| Crystal | Space group | System | Theory | Remark | Result |
|---|---|---|---|---|---|
| Ca2RuSi2 | C2/m | - | TASK | - | density of states within about 0.2 eV of the Fermi level 0.442 states/eV per atom |
| AuCu3 | I4/mmm | - | r²SCAN+SOC | - | density of states within about 0.2 eV of the Fermi level 0.278 states/eV per atom; mean Fermi velocity 10.37 10⁵ m/s |
| Mg4Cu2Zn | R-3m, #166 | - | HSE | - | density of states within about 0.2 eV of the Fermi level 0.251 states/eV per atom |
| AlSn4 | - | (001) surface slab, about 13 Å thick | HSE | doubtful | density of states within about 0.2 eV of the Fermi level 0.404 states/eV per atom |